Calculated properties

Calculations on RuBe₂ [P-62m, No. 189] with DFT (r2SCAN) yield a ρ of 6.27 g cm⁻³, an E_compound − E_competing phases of 449 meV per atom, a cohesive energy per atom of 4.61 eV atom⁻¹ and a DOS(E_F) of 0.46 per eV per atom.
With DFT-PBEsol, we obtain for Sn₅Sb₆ [R-3m, No. 166] a ρ of 6.99 g cm⁻³, an E_compound − E_competing phases of -3 meV per atom and a DOS(E_F) of 0.44 per eV per atom.
Calculations on HfAl₄C₄ [P6₃mc, No. 186] with DFT (r2SCAN) yield a ρ of 5.28 g cm⁻³ and a cohesive energy per atom of 6.09 eV atom⁻¹.
With r2SCAN+rVV10, we obtain for CaSb2O4 [P42/mbc] a ρ of 4.51 g cm⁻³, an E_compound − E_competing phases of 78 meV per atom and a cohesive energy per atom of 4.74 eV atom⁻¹.
With DFT-PBEsol, we obtain for RhIn₃Te [Pnma, No. 62] a ρ of 7.66 g cm⁻³, an E_compound − E_competing phases of 139 meV per atom and a DOS(E_F) of 0.36 per eV per atom.
Calculations on CsMgScSe2S [Cmc21] with r2SCAN+rVV10 yield a ρ of 3.87 g cm⁻³ and a cohesive energy per atom of 4.30 eV atom⁻¹.
Calculations on Nb₂WB₂ [P4/mbm, No. 127] with DFT-PBEsol yield a ρ of 10.78 g cm⁻³ and a DOS(E_F) of 0.26 per eV per atom.
Calculations on In9Sn7PTe15 [R-3m] with r2SCAN+rVV10 yield a ρ of 6.61 g cm⁻³, an E_compound − E_competing phases of 62 meV per atom, a cohesive energy per atom of 3.09 eV atom⁻¹ and a DOS(E_F) of 0.40 per eV per atom.
With DFT (r2SCAN), we obtain for SrAu2SnSe4 [C2221] a ρ of 6.88 g cm⁻³, an E_compound − E_competing phases of 5 meV per atom and a cohesive energy per atom of 3.53 eV atom⁻¹.
Calculations on Lu3Bi(BO3)4 [R3] with DFT (r2SCAN) yield a ρ of 6.69 g cm⁻³, an E_compound − E_competing phases of 27 meV per atom and a cohesive energy per atom of 6.68 eV atom⁻¹.
With DFT (r2SCAN), we obtain for Ru₄Al₃ [R-3, No. 148] a ρ of 8.58 g cm⁻³, an E_compound − E_competing phases of 39 meV per atom, a cohesive energy per atom of 5.71 eV atom⁻¹ and a DOS(E_F) of 0.54 per eV per atom.
Calculations on Mg₃Ti₄N₂ [P6₃/mmc, No. 194] with DFT (r2SCAN) yield a ρ of 3.51 g cm⁻³, an E_compound − E_competing phases of 59 meV per atom, a cohesive energy per atom of 4.63 eV atom⁻¹ and a DOS(E_F) of 0.54 per eV per atom.